First-principles data

When SrGa2Br6 (No. 84) is calculated with r²SCAN, the total magnetic moment per atom is 0.0 μ_B/atom.
When La4Ni3Rh (No. 25) is calculated with r²SCAN, the D_calc is 7.54 g/cm^3, the energy relative to competing phases is 6 meV atom⁻¹, the atomization energy per atom is 4.79 eV per atom and the DOS(EF) is 0.70 per eV per atom.
When Ti3SiC (Cmcm) is calculated with r²SCAN, the elongation of the Wulff polyhedron is 1.07, the flatness of the minimum-surface-energy crystal shape is 1.14, the surface area fraction of the dominant form on the equilibrium crystal shape is 42.9 %, the area-averaged γ of the equilibrium crystal shape (ECS) is 2.27 J/m², the formation energy of a 5 nm nanoparticle is -0.618 eV per atom and the Wulff shape sphericity Ψ is 0.92.
We ran HSE06 with spin-orbit coupling where it matters, at 300 K on Ga8O5(BO4)(BO3)3 (No. 8) and found that its conduction-band DOS effective mass from HSE06 is 0.43 mₑ.
We ran r²SCAN on Mn2CoRu (No. 216) and found that its total magnetic moment per atom is 0.7 μ_B/atom.
When TlCuSe2 (No. 122) is calculated with r²SCAN, the total magnetic moment per atom is 0.0 μ_B/atom.
We ran r²SCAN on the (221) surface of A15 V3Sb (Pm-3n) and found that its surface energy is 2.3 J/m².
When the (011) surface of Sr8Cu3In4N5 (No. 71) is calculated with r²SCAN, the work function is 2.9 eV.
When the neutral point defect V_{Cu} in Cu3Au4In (No. 139) (Cu-rich limit) is calculated with r²SCAN, the formation energy is 0.1 eV.
We ran r²SCAN on the (11-20) surface of Ag3NSeO3 (R3c) and found that its semilocal EA is 4.34 eV and its semilocal ionisation potential IP = E_vac − EV is 5.44 eV.
When the (011) surface of V3GaC (No. 63) is calculated with r²SCAN, the surface energy is 2.5 J/m².
When RaCd2V2O8 (No. 142) is calculated with r²SCAN+U, the B0 is 81 GPa.
We ran r²SCAN on the (114) surface of Sc3Cu4Si4 (No. 71) and found that its surface energy is 1.7 J/m².
When Ba15CdZr4Ti12O48 (No. 8) is calculated with HSE, the volume per atom is 13 Å^3/atom.
We ran r²SCAN on the (110) surface of ordered Hf0.75Ti0.25V2 (No. 8) and found that its surface energy is 2.0 J/m².
When Ge7F16 (No. 9) is calculated with HSE, the computed band gap is 5.8 eV.